Compound, Symmetry, Method, Curie temperature [K], Mean field temperature [K], Curie Weiss temperature [K], Magnon bandwidth [meV], Spin wave stiffness [meV Å²], Exchange stiffness [pJ/m]
Mn3OF8, #9, r²SCAN+U, 129, 215, 210, 59, 48, 1.5